Calculated properties

K2Bi2PaS6 in C2/m / r2SCAN+rVV10 / m_e* (DOS) 2.5 mₑ / effective density of states in the conduction band at room temperature 9.7e+19 cm^-3 / energy offset of the next same-spin conduction band 0.09 eV / energy of the opposite-spin conduction band minimum above the CBM 0.03 eV / valence-band density-of-states effective mass 18 mₑ / N_V (300 K) 1.8e+21 cm^-3
Nb2CoIrSn2 in Pm / r²SCAN / average Nb Bader charge 1.26 e / average Co Bader charge -1.00 e / average Ir Bader charge -1.77 e / average Sn Bader charge 0.12 e
Ir6CoCr in P4/mmm, No. 123 / r²SCAN / chromium site moment -2.32 Bohr magnetons / cobalt site moment 2.07 Bohr magnetons
La4MgZn5 in P4/mmm / r²SCAN / net magnetic moment μ 0.0 Bohr magnetons per atom
CsAgMnCl4 in P21/m / r2SCAN+U+rVV10 / average Cs Bader charge 0.88 e / average Ag Bader charge 0.60 e / average Mn Bader charge 1.39 e / average Cl Bader charge -0.72 e
Zr2MgLa in P4mm, No. 99 / r²SCAN / electron population outside the atomic regions per formula unit 0.15
Ba2BiInS5 in Cmc21 / r2SCAN+rVV10 shifted to the HSE06 gap / calculated blueshift of the absorption onset from the bandgap 0.58 eV / threshold energy for direct absorption of 10 per micrometer 3.46 eV / 589 nm absorption coefficient due to k-conserving transitions 0.00 per μm / ideal solar cell efficiency for a 0.5 μm thick absorber with direct absorption only 5.1 %
Rb3TlO3 in C2/m / r²SCAN / average Rb Bader charge 0.82 e / average Tl Bader charge 1.25 e / average O Bader charge -1.24 e